DFT results

| crystal | symmetry | system | functional | result |
|---|---|---|---|---|
| LaGaTe2 | P21/m | (011) surface | r²SCAN+rVV10 | E$_{vac}$ − E$_{VBM}$ 4.8 eV |
| NiAu | P4/nmm | (0 0 1) slab | r2SCAN | specific surface energy 0.9 J/m² |